crystal  space group  case  functional  remark  result
cyclo[CH2CH2CH2CH2CH2CH] adsorbed on Si/Ti-terminated C54-TiSi2(131) (axes a < b < c)  -  -  optB88-vdW//rev-vdW-DF2  the same calculation in rev-vdW-DF2 missed its lab check  reaction energy of formation from gaseous CH4 and gaseous H2 3.44 eV
H_i defect in amorphous Ga-Sn oxide, cation ratio Ga:Sn = 1:1  -  site-averaged  HSE06 (relaxed in HSE06)  a learned potential made the glass; not checked against measurements; the RPA puts such levels lower in energy; some of its traps are shallow in r2SCAN, and may ionise in a larger cell  (-1/+1) thermodynamic transition level below the conduction band edge -0.39 eV; (+1/-1) charge transition level below the conduction band minimum, after any downhill hop in each charge state -0.38 eV
reaction of Ti(C6H6)2 vapor with 18 equiv of H2 gas yielding solid titanium and 12 equiv of CH4 gas  -  -  ωB97M-V with measured sublimation enthalpies  this method missed its lab check  ΔH_298K for the reaction -12.42 eV
monoclinic ZrO2  P2_1/c  As(O), 3-coordinate O site, mean O–Zr bond length 2.09 Å, spin-only moments 0 μB (charge +3) and 1 μB (charge +2), charge +3 in a higher-lying local minimum  DFT-HSE06  it has rearranged away from the named sites; one charge is never the lowest (negative U)  (+2/+3) thermodynamic transition level above the valence band edge 2.92 eV; (+2/+3) thermodynamic transition level below the conduction band edge 2.37 eV